harmonic transition-state theory on optB88-vdW//rev-vdW-DF2 gives AlH(CH3)2I* → Al(CH3)2I* + H* on Al/Cu-terminated θ-CuAl2(101) (remark: the same calculation in rev-vdW-DF2 missed its lab check on barriers; a bond is so stretched that an adsorbate may be little more than its pieces; the barrier may be far too high, as the path may not begin at the reactant's lowest pose; the path may not begin at the reactant's pose; no saddle was found on the path) a log10 k_fwd (s⁻¹) at 200 °C of 10.1, a log10 k_fwd (s⁻¹) at 300 °C of 10.8 and a log10 k_fwd (s⁻¹) at 400 °C of 11.2.
harmonic transition-state theory on rev-vdW-DF2 gives the reaction Cu(P(CH3)3)(Cp)* → Cu(Cp)* + P(CH3)3* on Al/Cu-terminated η2-CuAl(001) (axes b < c < a) (remark: this method missed its lab check on barriers) a log10 k_fwd (s⁻¹) at 200 °C of 11.2, a log10 k_fwd (s⁻¹) at 300 °C of 11.4, a log10 k_fwd (s⁻¹) at 400 °C of 11.6, a base-10 logarithm of the per-site reverse rate constant in s⁻¹ at 300 °C and unit coverages of 5.9 and a log10 of the reactive sticking probability at 300 °C of 0.0.